{"formula": "monoclinic Ni₃Sn₄(100) on triclinic HfZrO₄(001) [baddeleyite (001)]", "xc": "r²SCAN+rVV10", "remark": "this method failed a lab check: work of separation", "ideal work of separation (W_sep) [J m⁻²]": 0.998}
{"formula": "cubic K₂SiF₆(111) on hexagonal perovskite Ba₅Nb₄O₁₅(0001)", "xc": "r²SCAN+rVV10", "ideal work of separation (W_sep) [J m⁻²]": 0.822, "minimum distance across the interface d_min [Å]": 2.78, "interface dipole [eV]": 0.840}
{"formula": "cubic ZnS(110) on monoclinic Zn₂V₂O₇(021)", "xc": "r²SCAN+rVV10", "ideal work of separation (W_sep) [J m⁻²]": 0.658, "minimum distance across the interface d_min [Å]": 2.04, "interface dipole [eV]": -0.195}
{"formula": "trigonal Ta₂C(0001) on cuprite Cu₂O(111)", "xc": "r²SCAN+rVV10", "remark": "this method failed a lab check: work of separation", "ideal work of separation (W_sep) [J m⁻²]": 3.95}
{"formula": "pyrite-type PdSb₂(111) on rhombohedral RbTmO₂(0001)", "xc": "r²SCAN+rVV10", "remark": "this method failed a lab check: work of separation", "ideal work of separation (W_sep) [J m⁻²]": 0.379}
{"formula": "hexagonal Ta₂AlC(0001) on hexagonal GaN(101̄0)", "xc": "r²SCAN+rVV10", "remark": "this method failed a lab check: work of separation", "ideal work of separation (W_sep) [J m⁻²]": 3.86}
{"formula": "C49 ZrSi₂(021) on orthorhombic Sc₂S₃(001), lattice match 2", "xc": "r²SCAN+rVV10", "remark": "this method failed a lab check: work of separation", "ideal work of separation (W_sep) [J m⁻²]": 0.685}
{"formula": "tetragonal GeO₂(100) on hexagonal CdSe(101̄0)", "xc": "r²SCAN+rVV10", "ideal work of separation (W_sep) [J m⁻²]": 0.325, "minimum distance across the interface d_min [Å]": 3.04, "interface dipole [eV]": 0.500}